Simulation summary

When an O vacancy near the interface of HfO2/SiO2 on Si(001) (model 2) (within amorphous SiO2, 1.0 Å from interface 3 (second SiO2/HfO2 boundary), 2 Si neighbours at the site) is calculated with HSE06 (remark: one site in one model; this method missed its lab check), the 29Si isotropic hyperfine interaction at the main spin-bearing atom, charge state +1 is -1077.0 MHz.